Computed values

| crystal | space group | case | theory | remark | conduction-band effective mass [m0] |
|---|---|---|---|---|---|
| CdTeMoO₆ | P4̄2₁m | - | TPSS | - | 1.58 |
| Si3GeO8 | P3 | - | AM05 | - | 0.66 |
| ordered AgGaS₁.₅Te₀.₂₅Se₀.₂₅ | P1 | - | mBJ | - | 0.23 |
| WSSe | P3̄m1 | sheet, 2 layers | optB88-vdW | - | 0.61 |
| YScInN₃ | P3m1 | - | DFT-r2SCAN | - | 0.49 |
| Cs₃SbAsI₉ | P3m1 | - | DFT-PBE | - | 0.31 |
| ordered Mo₀.₅W₀.₅Te₂ | C2/m | - | r²SCAN+rVV10 | doubtful | 0.51 |
| LaY2NbO7 | Cmcm | - | DFT-PBEsol | doubtful | 1.79 |
| Hf2ZrS4Te2 | C2/m | sheet, 2 layers | r²SCAN+D3(BJ) | - | 0.46 |
| ordered Na₀.₅Li₀.₅TaO₃ | R3 | - | DFT-r2SCAN | - | 0.97 |
| Pb₃S₂Se | Imm2 | - | AM05 | - | 0.15 |
| Pb₃Cd₃Se₂STe₃ | Cm | - | RPBE | doubtful | 0.18 |